DFT results

r²SCAN run on LiCr4N5 (space group C2/m), (31-1) surface finished: WF = 4.39 eV